band alignment (HSE06, as a correction to r2SCAN+rVV10) gives a (001)-oriented surface of Hf₂Br₆Cl in P1̄, no. 2 (against: TiO2) a HSE06 conduction band minimum of the most stable surface referenced to the rutile TiO₂ CBM of 1.02 eV, a hole barrier Φh from rutile TiO₂ at the HSE06 level of -3.21 eV and a HSE06 minimum band offset relative to rutile TiO₂ of -3.21 eV.